DFT results

compound	space group	system	theory	remark	result
K2Cu3Ge5O14	#2	Pb substitutional on Ge (Pb_Ge) (site 3 of 3), 1-in-5 replacement	HSE06	doubtful	theoretical largest spacing between adjacent energy levels near the Fermi level 2.484 eV
HfZrRuRh	#216	neutral Zr on the Hf site (Zr_Hf), supercell of 32 atoms	PBEsol	-	density of states within about 0.4 eV of the Fermi energy 0.756 states/eV per atom
VW2GeSi5	Fmm2	(010) surface, 6.8 Å film	SG4	-	workfunction 4.42 eV
Ti3Te4	C2/m	(110) surface, 10.7 Å film	HSE06	doubtful: it includes the strain energy of another functional's geometry	E_surf 0.60 J/m²
MgInVCl6	#149	-	PBEsol	-	bulk modulus K 19 GPa
Ca2NCl (11-20) surface	#194	t_film = 3.6 Å	r2SCAN+D3(BJ)	doubtful: the result may owe much to the strain of another method's geometry	VBM depth below vacuum 2.87 eV
Ca2GeO4	Fddd	Sb substituting for Ge, 1 in 6	HISS	-	theoretical largest spacing between adjacent energy levels near the Fermi level 4.090 eV; theoretical energy separation between the highest filled and lowest empty states 1.409 eV; cell spin magnetic moment 1 μB; largest single-site spin moment (m_max) 0.141 μB
Li2ReI6	P-31m	-	r2SCAN+rVV10	not the ground state	formation energy from the elements -0.91 eV/atom
Hf2Ru (101) surface	#123	t_film = 12.3 Å	PET-OMat-S (machine-learned potential)	-	E_surf 2.12 J/m²
ordered Cd0.2Zn0.8Se0.4Te0.6 (010) surface	#8	t_film = 4.2 Å	r2SCAN+D3(BJ)-ATM+SOC	doubtful: it includes the strain energy of another functional's geometry	E_surf 0.36 J/m²
Co2AgAl (11-20) surface	#187	t_film = 5.3 Å	HSE06	doubtful: it includes the strain energy of another functional's geometry	E_surf 1.36 J/m²
SrSc2Te4	#11	neutral vacant Sr site (Va_Sr), relative to the pure elements, supercell of 28 atoms	r²SCAN	-	formation enthalpy 4.88 eV
Ag2In2Sn	P4/mbm	(100) surface, 4.1 Å film	HSE06	-	theoretical energy band gap 0.00 eV
ilmenite-type MgTiO3	-	H substitutional on O (H_O), 1-in-24 replacement	MACE-MPA-0 (machine-learned potential)	-	energy of substitution 4.25 eV
HgS (001) surface	#136	t_film = 12.5 Å	LDA	doubtful: it includes the strain energy of another functional's geometry	E_surf 0.39 J/m²
ordered In0.4Ga0.6P0.4Sb0.6	#8	-	HSE06	-	theoretical energy band gap 0.58 eV